Calculated properties

With r2SCAN+rVV10, we obtain for an In atom (in C2H6In; bonded to 2 C, and to 2 F of the surface) of reacted InMe3 (split into C2H6In (on Al and F) and CH3 (on Al)) on (0001) surface of AlN with three fluorine atoms for every four outermost aluminum atoms (coverage 1.00 × 10¹⁴ cm⁻²) (remark: the slab has an unscreened polarization field; other products may be lower) a shortest In–C bond of 2.10 angstrom, a maximum bond distance r_max(In–C) of 2.15 angstrom, a d(In–F_surf) of 2.22 angstrom and a height along the surface normal, measured from the adsorbate-free slab's topmost heavy atom of 1.5 angstrom.